DFT results

When a sheet of RuFeCTe [Pmn21] (1 layer) is calculated with PBE+D3(BJ), the density of states within about 0.2 eV of the Fermi level is 0.818 states/eV per atom, the spin polarisation near the Fermi level is -27.63 % and the largest spin moment on one atom is 1.381 μB. We ran PBE on the (100) surface plane of molybdenum digermanide [Pnma] (9.5 Å film) and found that its density of states within about 0.2 eV of the Fermi level is 0.612 states/eV per atom. When the (001) surface plane of Al12Nb [Im-3] (7.6 Å film) is calculated with LDA, the density of states within about 0.2 eV of the Fermi level is 0.395 states/eV per atom. We ran PBE on the (11-20) surface plane of tantalum(IV) carbide [P63mc] (6.9 Å film) (remark: doubtful: the average over energy may be far from the value at the Fermi level itself, and can even change the other way) and found that its density of states within about 0.2 eV of the Fermi level is 0.384 states/eV per atom.